[transition-state theory on rev-vdW-DF2//r²SCAN+rVV10 (no better than guessing on published processes)] clean Mo(110) versus NH2-terminated AlN(0001) with one quarter of the top Al atoms carrying NH3 instead, initial uptake of bis(ethylbenzene)molybdenum with no inhibitor, precursor at 10 Pa (remark: this method missed its lab check on sticking probabilities; first steps on ideal surfaces, not a film's selectivity; this approach missed its lab check on selectivity; uptake on AlN is rough; uptake on Mo(110) may be too high): log10 of the ratio of the uptake rate on Mo(110) to that on AlN at 150 °C = 18.8, log10 of the ratio of the uptake rate on Mo(110) to that on AlN at 250 °C = 15.9, log10 of the ratio of the uptake rate on Mo(110) to that on AlN at 350 °C = 13.9